Computed values

amorphous Ga-Zn oxide (Ga:Zn = 1:1), Ga atom (neighbours O at 1.83, 1.85, 1.86 and 1.98 Å; nearest metal Zn at 3.01 Å; 3.7 Å from the defect) at interstitial H (charge +1; as a hydroxyl; nearest metals Ga at 2.4 Å, Zn at 2.4 Å, Ga at 3.0 Å, Zn at 3.1 Å and Zn at 3.5 Å) by HSE06 on r2SCAN geometries (remark: such values missed their lab check; a learned potential made the glass) -> C_Q(⁷¹Ga) 23.4 MHz, asymmetry η$_{Q}$ of the quadrupole coupling tensor 0.66
amorphous gallium zinc oxide with an atomic Ga:Zn ratio of 2:1, Ga atom (bonded to 4 O; 3.24 Å from the defect) at an O vacancy holding one H (charge +1; as H on metal; the missing O was bonded to 2 Ga and 1 Zn; nearest metals Zn at 1.9 Å, Ga at 2.0 Å, Ga at 2.5 Å, Ga at 3.1 Å and Ga at 3.2 Å) by HSE06 on r2SCAN geometries (remark: such values missed their lab check; a learned potential made the glass) -> C_Q(⁷¹Ga) 15.3 MHz
amorphous Ga2O3, Ga atom (bonded to 4 O; 4.00 Å from the defect) at an O vacancy (charge 0; the missing O was bonded to 3 Ga; nearest metals Ga at 1.5 Å, Ga at 1.6 Å, Ga at 2.1 Å, Ga at 3.2 Å and Ga at 3.4 Å) by LAK on r2SCAN geometries (remark: such values missed their lab check; a learned potential made the glass) -> C_Q(⁷¹Ga) -18.7 MHz
amorphous indium gallium oxide with an atomic In:Ga ratio of 1:5, Ga atom (bonded to 5 O; to 6 O without the defect; 2.17 Å from the defect) at an O vacancy (charge +2; the missing O was bonded to 3 Ga; nearest metals Ga at 1.7 Å, Ga at 2.1 Å, Ga at 2.2 Å, Ga at 2.5 Å and Ga at 3.3 Å) by r2SCAN (remark: such values missed their lab check; a learned potential made the glass) -> C_Q(⁷¹Ga) 23.9 MHz, asymmetry η$_{Q}$ of the quadrupole coupling tensor 0.18
amorphous In-Ga oxide (In:Ga = 1:1), Ga atom (bonded to 4 O at 1.79 to 1.89 Å), defect-free, quenched sample 8 by LAK on r2SCAN geometries (remark: such values missed their lab check; a learned potential made the glass) -> C_Q(⁷¹Ga) -17.8 MHz
amorphous gallium zinc oxide with an atomic Ga:Zn ratio of 5:1, Ga atom (bonded to 5 O; 2.95 Å from the defect) at an O vacancy with one H 2.9 Å away (charge -1; as H on metal; the missing O was bonded to 3 Ga; the metals nearest to the vacant site are Ga at 1.5 Å, Ga at 1.6 Å, Ga at 2.1 Å, Ga at 3.1 Å and Ga at 3.5 Å) by LAK on r2SCAN geometries (remark: such values missed their lab check; a learned potential made the glass; metals trap two of the electrons; the sign means little, as η is near 1) -> C_Q(⁷¹Ga) -7.3 MHz
amorphous indium gallium oxide with an atomic In:Ga ratio of 1:2, Ga atom (bonded to 4 O; 2.99 Å from the defect) at interstitial H (charge +1; as a hydroxyl; nearest metals Ga at 2.3 Å, Ga at 2.4 Å, In at 2.8 Å, Ga at 3.0 Å and Ga at 3.0 Å) by HSE06 on r2SCAN geometries (remark: such values missed their lab check; a learned potential made the glass) -> C_Q(⁷¹Ga) 18.5 MHz
a-InGaZnO (In:Ga:Zn = 1:4:1), Ga atom (bonded to 4 O; 3.78 Å from the defect) at interstitial H (charge +1; as a hydroxyl; nearest metals Zn at 2.4 Å, Ga at 2.6 Å, In at 2.7 Å, Ga at 2.9 Å and Ga at 3.3 Å) by HSE06 on r2SCAN geometries (remark: such values missed their lab check; a learned potential made the glass) -> C_Q(⁷¹Ga) 23.3 MHz